Calculated properties

* La4 N2 Se1 Te2 (space group C2/m), calculated at 600 K: r2SCAN+rVV10 lattice thermal conductivity within one 100 nm grain (a) 0.99 W/(m K), lattice thermal conductivity within one 100 nm grain (b) 2.0 W/(m K), lattice thermal conductivity within one 100 nm grain (c) 0.80 W/(m K)